Simulation summary

- fluorinated monoclinic HfO2(-111), with 18.3 F per nm², C atom (bonded to 3 H and Si; one of 3 alike) of intact adsorbed SiMe3(NMe2), coverage 0.76 per nm²: PBEsol ΔSCF on r²SCAN+rVV10 geometries (remark: not checked against measurements; the surface is metastable, as it has a lower form; a bond of the surface opens) core-level C 1s binding-energy shift (relative to C bonded to 3 H and Si in gaseous SiMe3(NMe2)) 1.47 eV
- β-Si3N4(0001) with 6.0 NH2 and 6.0 NH per nm², C atom (in CH3AlCl; bonded to 3 H and Al) of the adsorbed product of the step N-H* + AlMe2Cl → N-AlMeCl* + CH4, coverage 0.67 per nm²: PBEsol ΔSCF on r²SCAN+rVV10 geometries (remark: not checked against measurements; the product may have lower forms) core-level C 1s binding-energy shift (relative to C bonded to 3 H and Al in gaseous AlMe2Cl) -2.56 eV
- clean RuAl(110) surface, C atom (bonded to 3 H and Al) of intact adsorbed AlMe2(OiPr), adsorbate coverage of 1.00 per nm²: PBEsol ΔSCF on r²SCAN+rVV10 geometries (remark: not checked against measurements; at best metastable, as a reacted form is lower) core-level C 1s binding-energy shift (relative to C bonded to 3 H and Al in gaseous AlMe2(OiPr), after adding the adsorbate-free surface's work function) -1.30 eV
- H-terminated Si(100)-(2×1) (one H per dimer atom), C atom (in C13H17HfO; bonded to 3 H and O) of the adsorbed product of the step Si-H* + Hf(MeCp)2Me(OMe) → Si-Hf(MeCp)2(OMe)* + CH4, adsorbate coverage of 0.85 per nm²: r²SCAN ΔSCF on r²SCAN+rVV10 geometries (remark: not checked against measurements; the product may have lower forms) core-level C 1s binding-energy shift (relative to C bonded to 3 H and O in gaseous Hf(MeCp)2Me(OMe)) -0.36 eV, initial-state part of the C 1s shift (relative to C bonded to 3 H and O in gaseous Hf(MeCp)2Me(OMe)) 0.90 eV, final-state (screening) part of the C 1s shift (relative to C bonded to 3 H and O in gaseous Hf(MeCp)2Me(OMe)) -1.26 eV
- bare α-Al₂O₃ (0001) substrate, C atom (in C3H5O2; bonded to 2 O and C) of reacted EtCOOH (split into C3H5O2 (on Al) and H (on O)), adsorbate coverage of 0.73 per nm²: PBEsol ΔSCF on r²SCAN+rVV10 geometries (remark: not checked against measurements; other products may be lower; less sure, as electrons probably drifted into a level that the hole pulls down) core-level C 1s binding-energy shift (relative to C bonded to 2 O and C in gaseous EtCOOH) -1.21 eV
- bare W(110), C atom (bonded to H and 2 C, and to 2 W of the surface) of intact adsorbed Ru(EtCp)2, coverage 0.88 per nm²: RPBE ΔSCF on r²SCAN+rVV10 geometries (remark: not checked against measurements; partly dissociated, with a bond stretched by over 18%) core-level C 1s binding-energy shift (relative to C bonded to H, 2 C and Ru in gaseous Ru(EtCp)2, 1.43, 1.43 and 2.18 Å from its heavy neighbours, after adding the adsorbate-free surface's work function) -0.31 eV
- bare Pnma-NiSi(010) (shortest cell edge along b), C atom (in CH3Cl2Si; bonded to 3 H and Si) of reacted SiMeCl3 (split into CH3Cl2Si (on Ni and Si) and Cl (on Si)), adsorbate coverage of 0.89 per nm²: r²SCAN ΔSCF on r²SCAN+rVV10 geometries (remark: not checked against measurements; the thin slab distorts; the surface is metastable, as it has a lower form; other products may be lower) core-level C 1s binding-energy shift (relative to C bonded to 3 H and Si in gaseous SiMeCl3, after adding the adsorbate-free surface's work function) -1.87 eV, initial-state part of the C 1s shift (relative to C bonded to 3 H and Si in gaseous SiMeCl3, after adding the adsorbate-free surface's work function) -0.03 eV, final-state (screening) part of the C 1s shift (relative to C bonded to 3 H and Si in gaseous SiMeCl3, after adding the adsorbate-free surface's work function) -1.84 eV
- bare Rh(111) surface, C atom (in C2H6Al; bonded to 3 H and Al) of reacted AlHMe2 (split into C2H6Al (on Rh) and H (on Rh)), adsorbate coverage of 1.01 per nm²: RPBE ΔSCF on r²SCAN+rVV10 geometries (remark: not checked against measurements; other products may be lower) core-level C 1s binding-energy shift (relative to C bonded to 3 H and Al in gaseous AlHMe2, after adding the adsorbate-free surface's work function) -1.32 eV
- bare Ir(111) surface, C atom (in CHO; bonded to H and O, and to Ir of the surface) of reacted HCHO (split into CHO (on Ir) and H (on Ir)), adsorbate coverage of 0.98 per nm²: PBEsol ΔSCF on r²SCAN+rVV10 geometries (remark: not checked against measurements; other products may be lower) core-level C 1s binding-energy shift (relative to C bonded to 2 H and O in gaseous HCHO, after adding the adsorbate-free surface's work function) -3.69 eV
- non-crystalline InGaZnO₄ carrying 6.9 OH per nm² of surface, C atom (bonded to 2 H and C, and to O of the surface) of intact adsorbed C2H4, adsorbate coverage of 0.86 per nm²: PBEsol ΔSCF on r²SCAN+rVV10 geometries (remark: not checked against measurements; one small patch, and a learned potential made the glass; the surface is metastable, as it has a lower form; a bond of the surface opens) core-level C 1s binding-energy shift (relative to C bonded to 2 H and C in gaseous C2H4) 0.11 eV
- bare Mo(110) surface, C atom (bonded to 3 H and Ga, and to Mo of the surface; one of 3 alike) of intact adsorbed GaMe3, adsorbate coverage of 0.89 per nm²: PBEsol ΔSCF on r²SCAN+rVV10 geometries (remark: not checked against measurements; at best metastable, as a reacted form is lower) core-level C 1s binding-energy shift (relative to C bonded to 3 H and Ga in gaseous GaMe3, after adding the adsorbate-free surface's work function) -1.29 eV
- (101) surface of α-cristobalite SiO₂ bearing 2.4 trimethylsiloxy and 2.4 OH groups per square nanometer, C atom (bonded to 3 H and C; one of 3 alike) of intact adsorbed AlEt3, adsorbate coverage of 0.61 per nm²: r²SCAN ΔSCF on r²SCAN+rVV10 geometries (remark: not checked against measurements; one of several forms of this termination) core-level C 1s binding-energy shift (relative to C bonded to 3 H and C in gaseous AlEt3) -1.43 eV, initial-state part of the C 1s shift (relative to C bonded to 3 H and C in gaseous AlEt3) -0.62 eV, final-state (screening) part of the C 1s shift (relative to C bonded to 3 H and C in gaseous AlEt3) -0.81 eV